compound  case  functional  remark  result
clean (-111)-oriented monoclinic HfO2 surface  C atom (bonded to 3 H and N; one of 2 alike) of intact adsorbed HNMe2, surface coverage 0.76 nm⁻²  r2SCAN ΔSCF on r2SCAN+rVV10 geometries  its lab check passed, but had no case like this  C 1s binding energy (referenced to the vacuum level of the adsorbate-free surface, calibrated to one measured line) 291.32 eV
amorphous In-Ga-Zn oxide (In:Ga:Zn = 10:1:1)  O atom (of those within 4 Å) whose 1s level changes most at an O vacancy (charge 0)  LAK ΔSCF on r2SCAN geometries  not checked against measurements; a learned potential made the glass; some sites may ionize in a larger cell; some sites aren't minima in HSE06; some sites include a lasting rearrangement of the glass  mean O 1s core-level binding-energy shift over 26 sites (relative to the O mean in the defect-free film) 0.03 eV; O 1s core-level shift (CLS) from the mean O 1s BE of the defect-free film, minimum across 26 sites -0.61 eV; E_b(O 1s, highest of 26 sites) − E_b(O 1s, defect-free film mean) 0.63 eV; O 1s XPS BE shift variability between sites (1 SD, n = 26) 0.37 eV; mean core-level binding-energy shift ΔE_B of O 1s (4 sites bonded to 2 In and 1 Ga, zero at the O average of the defect-free film) 0.17 eV; average O 1s binding energy shift of the 6 O atoms coordinated by 3 In, with respect to the O average in the defect-free film -0.21 eV